compound	case	method	remark	result
amorphous Ga2O3	O atom (neighbours Ga at 1.83 Å (which has 4 O), Ga at 1.92 Å (4 O), Ga at 1.98 Å (5 O); 1.82 Å from the defect) at an O vacancy (charge +2; the missing O was bonded to 3 Ga; nearest metals Ga at 2.0 Å, Ga at 2.2 Å, Ga at 2.6 Å, Ga at 3.1 Å and Ga at 3.4 Å)	LAK on r2SCAN geometries	such values missed their lab check; a learned potential made the glass	C_Q (e²qQ/h) of ¹⁷O 6.15 MHz; asymmetry parameter of the nuclear quadrupole interaction 0.10
InGaZnO4 (amorphous)	O atom (bonded to 2 In and 1 Ga; 3.98 Å from the defect) at interstitial H (charge +1; as a hydroxyl; nearest metals In at 2.5 Å, Zn at 2.5 Å, Zn at 2.5 Å, Ga at 2.8 Å and Zn at 3.1 Å)	r²SCAN	such values missed their lab check; a learned potential made the glass	C_Q (e²qQ/h) of ¹⁷O 4.62 MHz; asymmetry parameter of the nuclear quadrupole interaction 0.57
non-crystalline In-Ga oxide of metal composition In:Ga = 1:1	O atom (bonded to 1 In and 2 Ga; 2.12 Å from the defect) at an O vacancy holding one H (charge +1; as H on metal; the missing O was bonded to 3 Ga; nearest metals Ga at 1.7 Å, Ga at 2.0 Å, Ga at 2.3 Å, Ga at 3.3 Å and In at 3.5 Å)	HSE06 on r2SCAN geometries	such values missed their lab check; a learned potential made the glass	C_Q (e²qQ/h) of ¹⁷O 5.97 MHz
non-crystalline In-Zn oxide of metal composition In:Zn = 1:3	O atom (bonded to 3 In and 1 Zn at 2.00 to 2.36 Å), quenched structure 7, no defects	r2SCAN with semicore states	such values missed their lab check; a learned potential made the glass	C_Q (e²qQ/h) of ¹⁷O -2.13 MHz
amorphous mixed oxide of indium, gallium and zinc in the atomic proportions 2:3:1	O atom (bonded to 2 In and 1 Zn; 3.01 Å from the defect) at an O vacancy holding one H (charge +1; as H on metal; the missing O was bonded to 1 In, 2 Ga and 1 Zn; nearest metals Ga at 1.8 Å, Zn at 2.2 Å, In at 2.4 Å, Ga at 3.1 Å and Zn at 3.5 Å)	LAK on r2SCAN geometries	such values missed their lab check; a learned potential made the glass; includes a lasting rearrangement of the glass	C_Q (e²qQ/h) of ¹⁷O 4.88 MHz
amorphous In-Ga oxide (In:Ga = 2:1)	O atom (bonded to 2 In and 1 Ga; 1.54 Å from the defect) at interstitial H (charge +1; as a hydroxyl; nearest metals In at 2.5 Å, In at 2.6 Å, In at 2.8 Å, Ga at 2.8 Å and In at 3.1 Å)	LAK on r2SCAN geometries	such values missed their lab check; a learned potential made the glass; the sign means little, as η is near 1	C_Q (e²qQ/h) of ¹⁷O 2.09 MHz
non-crystalline In-Zn oxide of metal composition In:Zn = 2:1	O atom (bonded to 3 In; 3.53 Å from the defect) at interstitial H (charge -1; as a hydroxyl; nearest metals In at 2.4 Å, In at 2.7 Å, In at 2.7 Å, In at 3.3 Å and In at 3.4 Å)	r²SCAN	such values missed their lab check; a learned potential made the glass; it may ionize in a larger cell; metals trap two of the electrons, and in HSE06 such forms are almost never as stable as charge +1	C_Q (e²qQ/h) of ¹⁷O 4.12 MHz; asymmetry parameter of the nuclear quadrupole interaction 0.47
non-crystalline In-Ga oxide of metal composition In:Ga = 1:5	O atom (bonded to 1 In and 2 Ga; 3.89 Å from the defect) at interstitial H (charge +1; as a hydroxyl; nearest metals Ga at 2.4 Å, Ga at 2.6 Å, Ga at 2.7 Å, In at 2.8 Å and In at 2.9 Å)	r²SCAN	such values missed their lab check; a learned potential made the glass	C_Q (e²qQ/h) of ¹⁷O 6.03 MHz; asymmetry parameter of the nuclear quadrupole interaction 0.40
non-crystalline In-Ga oxide of metal composition In:Ga = 3:1	O atom (bonded to 4 In; 2.75 Å from the defect) at an O vacancy with one H 2.3 Å away (charge -1; as H on metal; the missing O was bonded to 3 In; the metals nearest to the vacant site are In at 1.3 Å, In at 2.0 Å, In at 2.5 Å, In at 3.7 Å and In at 3.8 Å)	HSE06 on r2SCAN geometries	such values missed their lab check; a learned potential made the glass; the structure isn't a minimum in HSE06; it may ionize in a larger cell; metals trap two of the electrons, and in HSE06 such forms are almost never as stable as charge +1	C_Q (e²qQ/h) of ¹⁷O -1.41 MHz
non-crystalline Ga-Zn oxide of metal composition Ga:Zn = 1:1	O atom (bonded to 1 Ga and 3 Zn; 3.19 Å from the defect) at interstitial H (charge +1; as a hydroxyl; nearest metals Zn at 2.4 Å, Zn at 2.5 Å, Zn at 2.5 Å, Ga at 3.0 Å and Zn at 3.0 Å)	r²SCAN	such values missed their lab check; a learned potential made the glass	C_Q (e²qQ/h) of ¹⁷O 1.44 MHz; asymmetry parameter of the nuclear quadrupole interaction 0.76
non-crystalline In-Zn oxide of metal composition In:Zn = 5:1	O atom (bonded to 3 In and 1 Zn; 3.88 Å from the defect) at an O vacancy holding two H (charge 0; as two H on metals; the missing O was bonded to 2 In and 1 Zn; nearest metals Zn at 1.9 Å, In at 2.2 Å, In at 2.4 Å, Zn at 3.2 Å and In at 3.4 Å)	r²SCAN	such values missed their lab check; a learned potential made the glass; the structure isn't a minimum in HSE06	C_Q (e²qQ/h) of ¹⁷O 1.66 MHz; asymmetry parameter of the nuclear quadrupole interaction 0.55
amorphous mixed oxide of indium, gallium and zinc in the atomic proportions 1:4:1	O atom (bonded to 2 In, 1 Ga and 1 Zn; 2.86 Å from the defect) at an O vacancy (charge 0; the missing O was bonded to 2 Ga and 1 Zn; nearest metals Ga at 1.5 Å, Ga at 1.6 Å, Zn at 2.2 Å, Zn at 3.6 Å and Zn at 3.6 Å)	r²SCAN	such values missed their lab check; a learned potential made the glass	C_Q (e²qQ/h) of ¹⁷O 2.23 MHz; asymmetry parameter of the nuclear quadrupole interaction 0.21
non-crystalline Ga-Zn oxide of metal composition Ga:Zn = 1:2	O atom (bonded to 1 Ga and 3 Zn; 2.84 Å from the defect) at an O vacancy with one H 2.4 Å away (charge -1; as H on metal; the missing O was bonded to 1 Ga and 3 Zn; the metals nearest to the vacant site are Zn at 1.6 Å, Ga at 1.8 Å, Zn at 2.0 Å, Zn at 2.5 Å and Zn at 3.5 Å)	LAK on r2SCAN geometries	such values missed their lab check; a learned potential made the glass; metals trap two of the electrons, and in HSE06 such forms are almost never as stable as charge +1	C_Q (e²qQ/h) of ¹⁷O 3.22 MHz
amorphous In-Zn oxide (In:Zn = 1:2)	O atom (bonded to 2 In and 2 Zn; 2.99 Å from the defect) at an O vacancy with one H 2.5 Å away (charge -1; as H on metal; the missing O was bonded to 1 In and 3 Zn; the metals nearest to the vacant site are In at 1.6 Å, Zn at 1.8 Å, Zn at 1.8 Å, Zn at 2.1 Å and In at 3.4 Å)	HSE06 on r2SCAN geometries	such values missed their lab check; a learned potential made the glass; it may ionize in a larger cell; metals trap two of the electrons, and in HSE06 such forms are almost never as stable as charge +1	C_Q (e²qQ/h) of ¹⁷O -3.08 MHz
amorphous In-Ga-Zn oxide (In:Ga:Zn = 1:1:2)	O atom (bonded to 3 In and 1 Zn; to 3 In without the defect; 3.35 Å from the defect) at interstitial H (charge -1; as a hydroxyl; nearest metals Zn at 2.5 Å, Zn at 2.6 Å, Ga at 2.7 Å, In at 2.9 Å and Zn at 3.0 Å)	LAK on r2SCAN geometries	such values missed their lab check; a learned potential made the glass; metals trap two of the electrons, and in HSE06 such forms are almost never as stable as charge +1; includes a lasting rearrangement of the glass	C_Q (e²qQ/h) of ¹⁷O 1.88 MHz
amorphous mixed oxide of indium, gallium and zinc in the atomic proportions 2:1:3	O atom (bonded to 1 In and 3 Zn; 2.16 Å from the defect) at an O vacancy with one H 2.6 Å away (charge -1; as H on metal; the missing O was bonded to 3 In and 1 Zn; the metals nearest to the vacant site are In at 1.8 Å, Zn at 2.3 Å, In at 2.3 Å, In at 2.6 Å and Zn at 2.8 Å)	r²SCAN	such values missed their lab check; a learned potential made the glass; it may ionize in a larger cell; metals trap two of the electrons, and in HSE06 such forms are almost never as stable as charge +1	C_Q (e²qQ/h) of ¹⁷O 1.75 MHz; asymmetry parameter of the nuclear quadrupole interaction 0.36
non-crystalline Ga-Zn oxide of metal composition Ga:Zn = 1:5	O atom (bonded to 4 Zn at 1.91 to 2.08 Å), quenched structure 7, no defects	LAK on r2SCAN geometries	such values missed their lab check; a learned potential made the glass	C_Q (e²qQ/h) of ¹⁷O -1.52 MHz
non-crystalline In-Zn oxide of metal composition In:Zn = 1:1	O atom (bonded to 2 In and 1 Zn; to 3 In and 1 Zn without the defect; 2.92 Å from the defect) at an O vacancy holding two H (charge +2; as one H on metal and a hydroxyl; the missing O was bonded to 3 In; nearest metals In at 1.9 Å, In at 2.3 Å, In at 2.7 Å, Zn at 3.3 Å and Zn at 3.4 Å)	HSE06 on r2SCAN geometries	such values missed their lab check; a learned potential made the glass; includes a lasting rearrangement of the glass	C_Q (e²qQ/h) of ¹⁷O 5.48 MHz
amorphous mixed oxide of indium, gallium and zinc in the atomic proportions 5:1:6	O atom (bonded to 3 In and 1 Zn; 3.21 Å from the defect) at interstitial H (charge -1; as a hydroxyl; nearest metals Zn at 2.3 Å, In at 2.5 Å, Ga at 2.8 Å, In at 3.0 Å and Zn at 3.2 Å)	HSE06 on r2SCAN geometries	such values missed their lab check; a learned potential made the glass; it may ionize in a larger cell; metals trap two of the electrons, and in HSE06 such forms are almost never as stable as charge +1; includes a lasting rearrangement of the glass	C_Q (e²qQ/h) of ¹⁷O 2.51 MHz
amorphous mixed oxide of indium, gallium and zinc in the atomic proportions 2:1:1	O atom (bonded to 3 In and 1 Ga; 2.56 Å from the defect) at interstitial H (charge +1; as a hydroxyl; nearest metals In at 2.5 Å, In at 2.5 Å, Ga at 2.5 Å, Ga at 2.5 Å and In at 2.9 Å)	LAK on r2SCAN geometries	such values missed their lab check; a learned potential made the glass	C_Q (e²qQ/h) of ¹⁷O 1.81 MHz
amorphous mixed oxide of indium, gallium and zinc in the atomic proportions 1:1:4	O atom (bonded to 2 In, 1 Ga and 1 Zn; 2.92 Å from the defect) at an O vacancy holding one H (charge +1; as H on metal; the missing O was bonded to 2 In and 2 Zn; nearest metals In at 1.9 Å, Zn at 2.0 Å, Zn at 2.2 Å, In at 3.0 Å and Ga at 3.0 Å)	HSE06 on r2SCAN geometries	such values missed their lab check; a learned potential made the glass	C_Q (e²qQ/h) of ¹⁷O -1.82 MHz
amorphous mixed oxide of indium, gallium and zinc in the atomic proportions 3:1:1	O atom (bonded to 2 In and 2 Zn; 2.41 Å from the defect) at an O vacancy with one H 2.8 Å away (charge -1; as H on metal; the missing O was bonded to 3 In; the metals nearest to the vacant site are In at 1.6 Å, In at 1.8 Å, In at 2.3 Å, In at 3.2 Å and Ga at 3.6 Å)	HSE06 on r2SCAN geometries	such values missed their lab check; a learned potential made the glass; it may ionize in a larger cell; metals trap two of the electrons, and in HSE06 such forms are almost never as stable as charge +1; the sign means little, as η is near 1	C_Q (e²qQ/h) of ¹⁷O 2.53 MHz
amorphous mixed oxide of indium, gallium and zinc in the atomic proportions 10:1:1	O atom (bonded to 2 In and 1 Zn at 2.02 to 2.12 Å), quenched structure 6, no defects	r2SCAN with semicore states	such values missed their lab check; a learned potential made the glass	C_Q (e²qQ/h) of ¹⁷O 2.77 MHz
In2O3 (amorphous)	O atom (bonded to 3 In; to 4 In without the defect; 3.94 Å from the defect) at an O vacancy (charge 0; the missing O was bonded to 4 In; nearest metals In at 1.9 Å, In at 2.1 Å, In at 2.3 Å, In at 2.8 Å and In at 3.9 Å)	LAK on r2SCAN geometries	such values missed their lab check; a learned potential made the glass; the structure isn't a minimum in HSE06; it may ionize in a larger cell	C_Q (e²qQ/h) of ¹⁷O -4.11 MHz